First-principles data

BaAl2S4 in I422; r2SCAN+rVV10 shifted to the HSE06 gap; direct optical absorption onset E$_{onset}$ at 1 μm⁻¹ 5.03 eV; computed absorption onset energy minus bandgap 0.10 eV; direct optical absorption onset E$_{onset}$ at 10 μm⁻¹ 5.83 eV; optical absorption coefficient for vertical transitions at a wavelength of 589 nm 0.00 per μm; ideal solar cell efficiency for a 0.5 μm thick absorber with direct absorption only 0.0 %
monoclinic WNbO$_{5}$ in #15; HSE06; max abs(m) in W atomic spheres 0.40 μB
orthorhombic In$_{4}$As$_{3}$P in #25; r2SCAN+rVV10; m$_{e}$* 0.03 m0
monoclinic PtS$_{2}$O$_{8}$ in #14; r2SCAN+rVV10; E$_{coh}$ (SOC) 4.15 eV atom⁻¹
orthorhombic Zr$_{2}$Hf in #63; r2SCAN; unscreened intraband plasma energy 3.74 eV; smallest eigenvalue of the unscreened plasma frequency tensor 3.56 eV; energy of the lowest plasmon mode 9.54 eV; plasmonic quality factor −ε$_{1}$/ε$_{2}$ at 633 nm 0.02; solar absorptance α$_{s}$ (opaque) 39 %; visible light transmittance of a 10 nm film 16 %
tetragonal ZnLiKSe$_{2}$ in #119; r2SCAN shifted to the HSE06 gap; refractive index perpendicular to the c axis at 589 nm 2.32; index of refraction along c at a wavelength of 589 nm 2.29
triclinic Ag$_{5}$BaS$_{4}$ in #2; r2SCAN+rVV10; silver 4d density of states at the Fermi energy per eV per silver atom 0.25; barium 5d density of states at the Fermi energy per eV per barium atom 0.065; sulfur 3p density of states at the Fermi energy per eV per sulfur atom 0.72
orthorhombic Ti$_{5}$Zr$_{5}$Ge$_{6}$ in #38; r2SCAN; number of 4p electrons per germanium atom in filled states 3.1; centre of gravity of the occupied Ge 4p states with respect to the Fermi energy -3.00 eV
KInSnCl6 in P312; r2SCAN+rVV10 shifted to the HSE06 gap; refractive index in the long-wavelength limit 1.81; optical permittivity ε$_{opt}$ 3.29; refractive index at a wavelength of 589 nm 1.86; optical birefringence (λ → ∞) 0.048; birefringence Δn at 589 nm 0.052; Abbe number 23
orthorhombic NO$_{2}$PF$_{6}$ in #65; r2SCAN+rVV10 shifted to the HSE06 gap; refractive index in the long-wavelength limit 1.48; optical permittivity ε$_{opt}$ 2.18; refractive index at a wavelength of 589 nm 1.48; optical birefringence (λ → ∞) 0.283; birefringence Δn at 589 nm 0.297; Abbe number 69
tetragonal Mn$_{4}$ZrSi$_{2}$ in #136; r2SCAN; formation energy from the elements -0.45 eV atom⁻¹
orthorhombic In$_{2}$MnCl$_{4}$ in #55; r2SCAN+U+rVV10; unsigned quadrupole coupling constant (QCC) of In 53.0 MHz; maximum indium nuclear quadrupole resonance (NQR) frequency 8.24 MHz
orthorhombic Ir$_{2}$MgSc$_{2}$ in #71; r2SCAN; K$_{0}$ 128 GPa
rhombohedral IrZnF$_{6}$ in #148; r2SCAN; net magnetic moment μ 0.12 μ_B/atom
YRhP in I41md; r2SCAN; K$_{0}$ 142 GPa
rhombohedral AlGaP$_{2}$ in #160; r2SCAN; ratio of bulk to shear moduli (K/G) 1.64; compressional wave velocity 7.08 km/s; transverse elastic wave velocity v$_{t}$ 4.11 km/s; average sound velocity 4.56 km/s; θ$_{Debye}$ 496 K; lower limit of lattice thermal conductivity 1.1 W m⁻¹ K⁻¹
cubic SnInNi in #216; r2SCAN; unscreened intraband plasma energy 6.94 eV; energy of the lowest plasmon mode 13.56 eV; solar absorptance α$_{s}$ (opaque) 36 %; visible light transmittance of a 10 nm film 13 %; ⟨ε$_{2}$^inter⟩ (800–2500 nm) 12
tetragonal IrMo$_{2}$V$_{5}$ in #139; r2SCAN; elastic stiffness constant C$_{11}$ 458 GPa; elastic stiffness constant C$_{12}$ 137 GPa; elastic stiffness constant C$_{13}$ 149 GPa; elastic stiffness constant C$_{33}$ 440 GPa; elastic stiffness constant C$_{44}$ 82.7 GPa; elastic stiffness constant C$_{66}$ 83.4 GPa
tetragonal SnNi$_{2}$Zr$_{2}$Sb in #122; r2SCAN; zirconium 4d density of states at the Fermi energy per eV per zirconium atom 0.63; nickel 3d density of states at the Fermi energy per eV per nickel atom 0.35; tin 5s density of states at the Fermi energy per eV per tin atom 0.006; tin 5p density of states at the Fermi energy per eV per tin atom 0.17; antimony 5s density of states at the Fermi energy per eV per antimony atom 0.009; antimony 5p density of states at the Fermi energy per eV per antimony atom 0.15
monoclinic MgFrSbTe$_{3}$ in #11; r2SCAN+rVV10; formation energy from the elements -0.76 eV atom⁻¹
rhombohedral RhMn$_{2}$N in #166; r2SCAN; volume per atom 11.6 Å³ per atom
tetragonal PdRuTa$_{2}$ in #123; r2SCAN; real part of the dielectric function at 633 nm 0.41; imaginary relative permittivity (2nk) at 633 nm 28
monoclinic VCsF$_{4}$ in #13; r2SCAN+U; largest sphere-integrated spin magnetic moment 1.50 μB; E(best non-AM order) − E(best AM order) -0.6 meV per magnetic atom
Li4Mg2PbSn in P-4m2; HSE06; computed E$_{gap}$ 0.00 eV